Computed values

| compound | symmetry | case | method | remark | lattice thermal conductivity at 300 K (perpendicular to c) [W/(m K)] | lattice thermal conductivity at 300 K (along c) [W/(m K)] |
|---|---|---|---|---|---|---|
| 4H-SiC | P63mc | Pd on the Si site, 4H, Si(h) site, charge state -1, 3 unpaired electrons, free-carrier scattering neglected, defect concentration 1×10²⁰ cm⁻³ | r2SCAN + T-matrix and Boltzmann transport | this method missed its lab check on dopants that give free carriers; the defect's scattering is probably a little low; leaves out scattering by the defect's spin or reorientation | 170 | 148 |